Calculations on a Ti atom (bonded to 1 H at 1.76 Å and 6 N at 2.12 to 2.20 Å; bonded to the added H; 4.2 Å into the electrode from the electrode's outer plane against the amorphous HfO2) at interstitial H (3.2 Å into the electrode from the electrode's outer plane against the amorphous HfO2) in a stack of a-HfO2/a-SiO2 capacitor with TiN(001) top and bottom electrodes and an extra 1.7 O atoms per nm² with PBEsol ΔSCF on r2SCAN geometries (remark: atoms' shifts narrowly missed their lab check; one small model of the interface; the stack has a lower, rebuilt form) yield a core-level Ti 2p binding-energy shift (relative to the same atom without the defect) of -0.04 eV, an initial-state part of the Ti 2p shift (relative to the same atom without the defect) of -0.04 eV and a final-state (screening) part of the Ti 2p shift (relative to the same atom without the defect) of 0.00 eV.
With HSE06 ΔSCF on r2SCAN geometries, we obtain for a defect pair of a Ga substitutional on Ti and a Ga substitutional on Ti in rutile (TiO2) (charge -2, atom: Ti with 6 O at 1.85 to 2.09 Å, 3.5 Å from the defect) (remark: such values missed their lab check, which had only other elements) a core-level Ti 2p binding-energy shift (relative to the perfect crystal) of -0.17 eV.
With PBEsol ΔSCF on r2SCAN geometries, we obtain for a defect pair of the O vacancy and a Mg substitutional on Ti in tetragonal SrTiO3 in #140 (charge 0, on the O site with 2 Ti at 1.96 Å and 4 Sr at 2.76 Å, atom: Ti with 5 O at 1.78 to 1.94 Å, 2.1 Å from the defect) (remark: such values missed their lab check, which had only other elements) a core-level Ti 2p binding-energy shift (relative to the perfect crystal) of -0.26 eV.
Calculations on Ti on Hf's site next to interstitial N in monoclinic HfO2 in P21/c (charge +3, atom: Ti with 6 O at 1.84 to 2.34 Å and 1 N at 2.29 Å, part of the defect) with PBEsol ΔSCF on r2SCAN geometries (remark: such values missed their lab check, which had only other elements; less sure, as charge may have moved towards the hole) yield a core-level Ti 2p binding-energy shift (relative to Ti on Hf's site at charge 0) of 0.15 eV.
With r2SCAN ΔSCF, we obtain for a defect pair of an interstitial F atom and a Ti substitutional on Si in 4H-SiC (4H polytype, charge +1, on the Si site with 4 C at 1.88 to 1.89 Å, atom: Ti with 1 F at 1.86 Å, 4 C at 1.99 to 2.11 Å and 3 Si at 2.55 Å, part of the defect) (remark: such values missed their lab check, which had only other elements) a core-level Ti 2p binding-energy shift (relative to Ti on Si's site at charge 0) of 0.25 eV, an initial-state part of the Ti 2p shift (relative to Ti on Si's site at charge 0) of 0.25 eV and a final-state (screening) part of the Ti 2p shift (relative to Ti on Si's site at charge 0) of 0.00 eV.